When the reaction O-Co(C5H5)* + H2O2 → O-Co(OOH)* + CpH (co-reactant's ligand exchange; following O-H* + CoCp2 → O-Co(C5H5)* + CpH; the grafted Co is bonded to one O and one OH of the surface) on low-cristobalite SiO2(101) with 4.9 single silanol groups per square nanometre (1.63 nm² cell) is calculated with ωB97M-V//r2SCAN+rVV10 (remark: r2SCAN+rVV10 missed its lab check on barriers; a lower path may exist; a spin crossing wasn't calculated; the reference surface isn't in its lowest form; the reference surface relaxed to a lower form; the surface rearranged as it relaxed), the barrier height referenced to the adsorbed state is 0.81 eV, the E_TS relative to separated reactants is 0.24 eV, the E_b,rev referenced to the adsorbed products is 0.57 eV and the maximum uphill energy along the full pathway through desorption, from any state to any later one is 1.02 eV.